We ran vdW-DF2 on Sn substituting for P in Sr3Ca3As4P2 (P-62m) (1 in 6) (remark: doubtful) and found that its net spin moment of the cell is 0.496 μB and its largest spin moment on one atom is 0.097 μB.